At the PBEsol on HSE06 geometries level, a pair made of substitutional F on the O site and substitutional Sr on the Hf site in monoclinic hafnia (charge 0, spin 1/2, on the O site with 3 Hf at a mean 2.08 Å, about C1 symmetry, nucleus: Sr with 1 F at 2.30 Å and 6 O at 2.31 to 2.47 Å, part of the defect, 2.37 Å from the atom with the most spin) (remark: this charge is never the stable one; the isotropic part lacks core polarization) shows an isotropic hyperfine interaction constant A$_{iso}$ for ⁸⁷Sr of -14.4 MHz and an axial hyperfine constant b(⁸⁷Sr) (with A∥ = a + 2b) of -6.03 MHz.